Calculated properties

r2SCAN gives trigonal Cs3Er(AsO4)2 (P-3m1, no. 164) a ΔH_f of -2.2 eV atom⁻¹.
r²SCAN shifted to the HSE06 gap + SOC gives orthorhombic Sr2MgBi2 (Cmc2_1, no. 36) an a-axis refractive index at 589 nm of 4.15, a refractive index n along [010] at λ = 589 nm of 4.07 and a c-axis refractive index at 589 nm of 4.16.
r2SCAN predicts that NbFeRuZn (I-4m2) has a Re(ε) at 633 nm of 4.6 and an imaginary part of the dielectric function at 633 nm of 25.
r2SCAN predicts that monoclinic Ba2Sr2Cu3CoO12 (Pm, no. 6) has a Ba 5d partial density of states at the Fermi level per eV per Ba atom of 0.028, a Sr 4d partial density of states at the Fermi level per eV per Sr atom of 0.026, a Cu 3d partial density of states at the Fermi level per eV per Cu atom of 0.44, a Co 3d partial density of states at the Fermi level per eV per Co atom of 0.49 and an O 2p partial density of states at the Fermi level per eV per O atom of 0.64.
r2SCAN predicts that orthorhombic Ti3NbRh4 (Pmma, no. 51) has an unscreened free-carrier plasma energy ħω_p of 3.82 eV, a minimum unscreened plasma energy over polarizations of 3.58 eV, a position of the lowest plasmon resonance of 10.02 eV, a plasmonic FOM (−Re ε/Im ε) at 633 nm of 0.09, a solar absorptivity of the opaque material of 39 % and a daylight transmission at 10 nm thickness of 22 %.
r2SCAN predicts that orthorhombic Ba3Ca(CN2)N2 (Pnma, no. 62) has an electric field gradient (EFG) V_zz at calcium nuclei of 5.01 ×10²¹ V/m², a η_Q(Ca) of 0.45, an absolute value of the nuclear quadrupole coupling constant of calcium of 4.95 MHz, a highest NQR transition frequency for Ca of 1.04 MHz, an electric field gradient (EFG) V_zz at carbon nuclei of -3.79 ×10²¹ V/m² and a η_Q(C) of 0.00.
r2SCAN gives monoclinic Ta2W2O11 (C2, no. 5) an effective mass of electrons of 2.40 m_0.
r²SCAN + SOC gives orthorhombic K2PdTe2 (Immm, no. 71) a hole-band spin splitting of 0.00 meV, a valence-band spin-splitting coefficient α of 0.00 eV Å, a spin-splitting energy ΔE (CB) of 0.00 meV and a spin-splitting coefficient α for conduction electrons of 0.00 eV Å.
r2SCAN predicts that tetragonal YMgSn2 (I-42m, no. 121) (remark: metallic, and in good metals electrons carry most of the heat) has a bulk modulus divided by modulus of rigidity of 1.51, a longitudinal sound velocity of 4.52 km s⁻¹, a transverse speed of sound of 2.68 km s⁻¹, a v_m of 2.97 km s⁻¹, a Debye temperature of 302 K and a minimum phonon thermal conductivity of 0.64 W m⁻¹ K⁻¹.
r2SCAN predicts that monoclinic AgZrTeO6 (C2/c, no. 15) has a 4d-projected electron count per Ag site in the occupied bands of 9.4, an occupied Ag 4d band centre relative to the VBM of -2.75 eV, a 4d-projected electron count per Zr site in the occupied bands of 1.7, an occupied Zr 4d band centre relative to the VBM of -3.53 eV, a 5s-projected electron count per Te site in the occupied bands of 0.7 and an occupied Te 5s band centre relative to the VBM of -9.61 eV.
r2SCAN gives rhombohedral Sc4Ni2PtAu (R-3m, no. 166) an ω_p of 4.74 eV, a root-mean-square Fermi velocity of 5.15 ×10⁵ m/s, a ρλ of 12.0 ×10⁻¹⁶ Ω m², a lowest Drude plasma frequency of 4.70 eV, a Drude plasma energy (maximum over directions) of 4.76 eV and a ρλ product along the best axis of 11.8 ×10⁻¹⁶ Ω m².
r2SCAN gives hexagonal Ba5Al5Sn (P-6m2, no. 187) an interband imaginary permittivity ε″ at 3 eV of 15 and an interband imaginary permittivity ε″ at 5 eV of 4.1.
r2SCAN gives tetragonal CaY2InN (P4/mmm, no. 123) an interband imaginary permittivity ε″ at 0.5 eV of 22, an interband imaginary permittivity ε″ at 0.75 eV of 15, an interband imaginary permittivity ε″ at 1 eV of 13, an interband imaginary permittivity ε″ at 1.25 eV of 12, an interband imaginary permittivity ε″ at 1.5 eV of 12 and an interband imaginary permittivity ε″ at 2 eV of 14.
r2SCAN gives tetragonal TiMnCo2Ir2Al2 (P-4m2, no. 115) a cell volume per atom of 13 Å3/atom.
r²SCAN+rVV10 gives tetragonal K8BaSe6 (I-42m, no. 121) a lightness in the CIE L*a*b* color space of 38, a color coordinate a* of 16, a colour coordinate b* of -2 and a C*_ab of 16.
r²SCAN+rVV10 predicts that monoclinic MgCd2Br6 (C2/m, no. 12) has a ΔH_f of -1.3 eV atom⁻¹.
r2SCAN gives cubic ErTl3 (Pm-3m, no. 221) an interband imaginary permittivity ε″ at 3 eV of 9.5 and an interband imaginary permittivity ε″ at 5 eV of 5.5.
r2SCAN gives Y2MgAl (Fm-3m) a cell volume per atom of 25 Å3/atom.
r2SCAN predicts that AuAsO4 (I-4) has a ΔH_f of -0.8 eV atom⁻¹.
r²SCAN+rVV10 predicts that orthorhombic C22H26O6S (Amm2, no. 38) has a pressure coefficient of the band gap dE_g/dP of -115 meV/GPa, a calculated volumetric deformation potential of the energy gap of 1.26 eV, a calculated change in the smallest direct energy gap per unit volumetric strain of 1.03 eV and a K of 11.0 GPa.
r²SCAN shifted to the HSE06 gap + SOC gives Ba2GaBiO (P21/m) a refractive index at 8° from [001] at a wavelength of 589 nm of 3.03, a refractive index at 589 nm for light polarized almost perpendicular to the bc plane of 3.08 and a refractive index n along [010] at λ = 589 nm of 4.02.
r2SCAN predicts that monoclinic LiAg5F6 (C2/m, no. 12) has an energy above the hull (EAH) of 28 meV atom⁻¹, an E_coh of 3.23 eV atom⁻¹ and a mass per unit volume of 6.88 g cm⁻³.
r2SCAN predicts that monoclinic SrAl2GeO6 (C2/c, no. 15) has a r2SCAN gap without SOC of 4.49 eV.
r2SCAN gives monoclinic AgCrO3F (C2/m, no. 12) a 4d-projected electron count per Ag site in the occupied bands of 9.8, an occupied Ag 4d band centre relative to the VBM of -1.37 eV, a 3d-projected electron count per Cr site in the occupied bands of 3.9, an occupied Cr 3d band centre relative to the VBM of -4.78 eV, a 2p-projected electron count per O site in the occupied bands of 4.6 and an occupied O 2p band centre relative to the VBM of -3.41 eV.